Simulation summary

At the band alignment in G0W0 (on r2SCAN's bands) level, the (001) surface of ErVO4 (space group I41/a) (remark: 4f levels left out) shows an IP (G0W0) of 8.60 eV, an electron affinity χ at the G_0W_0 level of 3.92 eV, an E_CBM − E(H⁺/H₂) at pH 7 (G0W0, vacuum energy scale) of 0.10 eV, an OER overpotential χ(O₂) supplied by the G₀W₀ valence band edge at pH 7 of 3.34 eV and a lower of the G0W0 driving forces for HER and OER on the most stable facet at pH 7 of 0.10 eV.

At the r2SCAN meta-GGA level, a neutral N vacancy defect (Vac_N) in orthorhombic Ga1 N1 Nb3 (space group Cmcm) shows a change in net magnetic moment per vacancy of 0.00 μ_B.

According to vdW-DF-cx, rhombohedral Sn5 Te6 (space group R-3m) has a ΔEf of -0.2 eV/atom.

At the r2SCAN meta-GGA level, orthorhombic Ca2 Ge1 Pd2 (space group Fdd2) shows a modulus of rigidity of 26 GPa and a Young's modulus of 69 GPa.

According to r2SCAN meta-GGA, GdMo5O8 (space group P21/c) has a ΔEf of -2.2 eV/atom.

According to HSE06 hybrid DFT, triclinic Ag16 Al15 Bi1 S24 Se8 (space group P1) has a ΔEf of -0.8 eV/atom.

According to r2SCAN meta-GGA, monoclinic Ba8 In8 O19 (space group Cm) has a crystal density of 6.34 g/cm3, an energy relative to competing phases of 15 meV atom⁻¹ and a cohesive energy Ec of 4.84 eV/atom.

At the r2SCAN meta-GGA level, a rhombohedral Bi1 Sc2 Se1(10-14) slab (space group R-3m) shows a molecular NH3 adsorption energy (DFT, r2SCAN) of -1.04 eV.

At the r2SCAN meta-GGA level, a tetragonal Gd1 K1 Na1 O5 Ta1(101) slab (space group P4/nmm) shows an E_vac − E_VBM of 4.3 eV.

According to r2SCAN meta-GGA, an orthorhombic Hf1 In3 Mg2(010) slab (space group Cmmm) has a WF of 4.0 eV.

At the r2SCAN meta-GGA level, InAl2N3 (space group Cmc21) shows a hydrogenic donor ionization energy ED of 44.5 meV, a donor Bohr radius of 16.6 angstrom and an effective static dielectric constant seen by a point charge of 9.7.

At the r2SCAN meta-GGA level, scheelite-type NaTcO4 (space group I41/a) shows a net magnetic moment μ of 0.0 μB per atom.

According to r2SCAN meta-GGA, Rh2HfSi (space group Cmcm) has a ΔEf of -1.0 eV/atom.

According to r2SCAN meta-GGA, rhombohedral Li6 O6 Te1 (space group R-3) has an energy gain on self-trapping of an excess electron of 0.79 eV, an electron polaron level below the CBM of 2.37 eV and a self-trapping energy of a metal- or metalloid-centered electron polaron of 0.79 eV.

At the r2SCAN+rVV10 level, trigonal Pt3 Sb4 Se2 (space group P31m) shows a net magnetic moment μ of 0.0 μB per atom.

At the r2SCAN+rVV10 level, TlInS2-III (space group P63/mmc) shows a modulus of rigidity of 27 GPa and a Young's modulus of 70 GPa.